[r²SCAN+rVV10] MgAlB4 (P6/mmm): shear modulus = 144 GPa, Young's modulus = 341 GPa
[r2SCAN meta-GGA] YIrH6 (R-3m): shear modulus = 49 GPa, Young's modulus = 123 GPa
[RPBE] hexagonal RuZn₃ (P6₃/mmc, hexagonal), (10-10) surface plane (remark: on (10−10), nearest to Ru): barrier to splitting gaseous H2 in RPBE = 0.49 eV, transition-state energy for splitting H2 in RPBE = 0.49 eV, energy of H2's fragments side by side in RPBE = -0.46 eV
[G0W0@r²SCAN] trigonal barium metaniobate (P-31m, trigonal): calculated excess of the least direct gap over the band gap by G0W0, before the exciton = 0.27 eV
[r²SCAN+U] rhombohedral PbNi₂SnO₆ (R3, rhombohedral): calculated band gap = 0.86 eV
[r2SCAN meta-GGA] PtSO4 (Pccm): bulk modulus = 46 GPa
[band alignment (HSE06, as a correction to r²SCAN)] monoclinic lanthanum orthotantalate (C2/c, monoclinic), (010) surface plane, against: GaN: barrier for electrons from GaN by HSE06 = 0.98 eV, barrier for holes from GaN by HSE06 = 1.51 eV, limiting barrier from GaN by HSE06 at the most stable face = 0.98 eV
[r²SCAN+rVV10] monoclinic LiZnGaS₃ (Cm, monoclinic): magnetic moment = 0.00 μB/atom
[r2SCAN meta-GGA] Ni2In2Ge (P-3m1), (01-12) surface, no spin: work function = 4.46 eV
[r2SCAN meta-GGA] cubic CsRu(CN)₃ (Fm-3m, cubic), no spin: volume = 17.5 Å³/atom
[r2SCAN meta-GGA] monoclinic barium disilicate: bulk modulus = 56 GPa
[r²SCAN+rVV10] hexagonal B₁₀O₉N₄ (P-62m, hexagonal) (remark: no self-trapped carrier was found): hole self-trapping energy = 0.00 eV